{"formula": "PaAs2", "sg": "P4/nmm", "xc": "DFT-PBEsol", "magnetization M [μ_B/atom]": 0.00}
{"formula": "GaLaN2", "sg": "I-42d", "xc": "HSEsol", "magnetization M [μ_B/atom]": 0.00}
{"formula": "NaCl-type silver monoiodide", "xc": "r²SCAN+D4", "magnetization M [μ_B/atom]": 0.00}
{"formula": "strontium hydroxide fluoride", "sg": "P3m1", "xc": "r²SCAN+rVV10", "magnetization M [μ_B/atom]": 0.00}